DFT (r2SCAN) predicts that K2NiF4-type distrontium stannate (space group I4/mmm, #139) has an atomic volume of 15 Å3/atom. DFT (r2SCAN) predicts that Li$_{4}$Na$_{2}$Br$_{3}$Cl$_{3}$ (space group P1, #1) has an atomic volume of 25 Å3/atom.